First-principles data

Compound	Symmetry	Theory	Result
CsAgBiBr6	C2	r2SCAN+rVV10	Cs-site V_zz -3.33 ×10²¹ V/m²; EFG asymmetry (Cs) 0.04; Cs quadrupolar coupling constant C_Q (absolute value) 0.276 MHz; highest nuclear quadrupole resonance frequency of cesium 0.059 MHz; Ag-site V_zz -4.99 ×10²¹ V/m²; EFG asymmetry (Ag) 0.07
Ra2YbB6O12	R-3, no. 148	r²SCAN	Ra-site V_zz 23.6 ×10²¹ V/m²; EFG asymmetry (Ra) 0.00; B-site V_zz 2.51 ×10²¹ V/m²; EFG asymmetry (B) 0.65; B quadrupolar coupling constant C_Q (absolute value) 2.46 MHz; highest nuclear quadrupole resonance frequency of boron 1.32 MHz
Hf2Zr3NbN6 (hafnium zirconium niobium nitride)	C2/m, no. 12	r²SCAN	Nb-site V_zz -1.49 ×10²¹ V/m²; EFG asymmetry (Nb) 0.04; Nb quadrupolar coupling constant C_Q (absolute value) 11.5 MHz; highest nuclear quadrupole resonance frequency of niobium 1.92 MHz
Sc-Ni-Zn compound ScNi9Zn2	P4/mmm, no. 123	r²SCAN	Sc-site V_zz 0.09 ×10²¹ V/m²; EFG asymmetry (Sc) 0.00; Sc quadrupolar coupling constant C_Q (absolute value) 0.466 MHz; highest nuclear quadrupole resonance frequency of scandium 0.100 MHz; Zn-site V_zz 0.05 ×10²¹ V/m²; EFG asymmetry (Zn) 0.00